Calculated properties

With r2SCAN+rVV10, we obtain for Mg₂ZnO₃ (P-3m1) a calculated largest E_g near the Fermi energy of 3.849 eV and a calculated occupied-unoccupied gap of 3.849 eV.